Calculated properties

formula, case, functional, remark, initial-state O 1s core-level binding energy shift relative to the O average in the defect-free film [eV], initial-state oxygen 1s core-electron binding energy minus that of the same atom without the defect [eV]
InGaZnO4 in the amorphous state, "O atom (bonded to 2 Ga and 1 Zn; 3.68 Å from the defect) at an O vacancy (charge 0; the missing O was bonded to 2 In, 1 Ga and 1 Zn; nearest metals In at 1.8 Å, Zn at 1.9 Å, Ga at 2.2 Å, In at 2.7 Å and Zn at 3.2 Å)", DFT (r2SCAN), not checked against measurements; a learned potential made the glass; with the core hole its sign may differ, 0.24, -0.35